Calculations on intermetallic CoRh2 in P42/mnm with r²SCAN yield a ρ_calc of 11.03 g/cm^3, an energy relative to the most stable decomposition products of 142 meV atom⁻¹, an E_coh per atom of 5.08 eV per atom and a DOS at the Fermi level of 1.10 per eV per atom.
With r²SCAN, we obtain for beryllium tungsten nitride (Be3WN4) in P-43m a net magnetic moment μ of 0.00 Bohr magnetons per atom.
With r²SCAN, we obtain for the (0001) facet of scandium aluminum oxide (ScAl3O6) in R3 a surface energy σ of 1.74 J m⁻².
With r²SCAN, we obtain for SrInRhO4 in Pnma a heat of formation of -1.89 eV per atom.
With r2SCAN+rVV10, we obtain for PtC (platinum carbide) in P21/m a heat of formation of 0.09 eV per atom.
With r2SCAN, by a search for non-collinear orders, we obtain for manganese rhenium nitride (Mn3ReN4) in P-43m a total magnetization from a noncollinear calculation of 0.00 μB per formula unit.
Calculations on the (0 0 1) facet of titanium niobium carbide (TiNb5C4) in C2/m with r²SCAN yield a surface energy σ of 2.76 J m⁻².
Calculations on K8Sr2W4ReO20(AsO4) in P1 with HSE yield a calculated band gap Eg of 3.70 eV.